Ba3La3MgSe8 (R-3m) / r2SCAN+rVV10 / ρλ product along the least favorable axis: 53.2 ×10⁻¹⁶ Ω m²
Y3Pd3Ga8 (Immm) / r2SCAN meta-GGA / formation energy: -0.78 eV atom⁻¹
La8RhIn3 (P63mc) / r2SCAN meta-GGA / ρλ product along the least favorable axis: 103 ×10⁻¹⁶ Ω m²
Sn4SbTeSe2 (P2/m) / r2SCAN+rVV10 / Sn 5s partial density of states at the Fermi level per eV per Sn atom: 0.17 / Sn 5p partial density of states at the Fermi level per eV per Sn atom: 0.19 / Sb 5s partial density of states at the Fermi level per eV per Sb atom: 0.020 / Sb 5p partial density of states at the Fermi level per eV per Sb atom: 0.57 / Te 5s partial density of states at the Fermi level per eV per Te atom: 0.013 / Te 5p partial density of states at the Fermi level per eV per Te atom: 0.20